Simulation summary

Crystal & Space group & Method & Volume [Å³/atom] \\
\hline
PrHCl2 & P63/mmc & optB86b-vdW & 21.8 \\
LuOF & R-3m & r²SCAN+D4 & 12.3 \\